Simulation summary

At the DFT-PBEsol level, Cl impurity at the fcc Rh Σ9 (114)[11̄0] symmetric tilt GB (0.82 solute atoms/nm²) (remark: the same calculation in r2SCAN missed its lab check) shows a lowest segregation energy E_seg,min with respect to the most stable solute site in bulk Rh (negative if bound) of -0.83 eV.

According to RPBE, Ag diffusion along the coincidence interface of Rh(111) with Al-terminated α-Al2O3(0001) (matched at 3:1 surface cells, rotated by 30°, Al2O3 strained by -2.2% and -2.2%) (remark: the same calculation in r2SCAN missed its lab check; an idealized interface; the cell's two interfaces act on each other across the thin layer) has a segregation energy relative to the most stable site in bulk Rh (negative = favourable) of -0.39 eV.

According to DFT-r2SCAN, O diffusion along the coincidence interface of Rh(111) with N-terminated wurtzite AlN(000-1) (4:3 coincidence cell, rotation angle 30°, AlN strained by -0.1% and -0.1%) (remark: this method missed its lab check; an idealized interface; metastable, as the host can rebuild around the defect) has a segregation energy relative to the most stable site in bulk Rh (negative = favourable) of -1.32 eV.

At the RPBE level, interphase-boundary diffusion of S along coincidence-matched Rh(111)/O-terminated α-quartz SiO₂(0001) (13:4 coincidence cell, rotation angle 13.9°, SiO₂ strained by -1.5% and -1.5%) (remark: the same calculation in r2SCAN missed its lab check; an idealized interface) shows a segregation energy relative to the most stable site in bulk Rh (negative = favourable) of -2.07 eV.

According to RPBE, P diffusion along the coincidence interface of Rh(111) with β-Si₃N₄(0001) (25:3 coincidence cell, rotation angle 30°, Si₃N₄ strained by 2% and 2%) (remark: the same calculation in r2SCAN missed its lab check; an idealized interface) has a segregation energy relative to the most stable site in bulk Rh (negative = favourable) of -1.75 eV.